First-principles data

| Compound | Space group | Theory | Density of states at the Fermi level [per eV per atom] |
|---|---|---|---|
| AuIBr3 | P1, #1 | r2SCAN+rVV10 | 0.086 |
| BaLaNi10 | Pmmm | r2SCAN meta-GGA | 0.71 |
| Pu2NpN3 | Immm, #71 | r2SCAN meta-GGA | 0.71 |
| PuCuTlSe2S | P2_1/m, #11 | r2SCAN+rVV10 | 0.34 |
| Mn7Hf2 | C2, #5 | r2SCAN meta-GGA | 0.79 |
| Cu6Sr2Sb5 | I4/mmm, #139 | r2SCAN meta-GGA | 0.23 |
| HfSb2 | P4/nmm, #129 | r2SCAN meta-GGA | 0.37 |
| CoMgSb | P4/nmm, #129 | r2SCAN meta-GGA | 0.44 |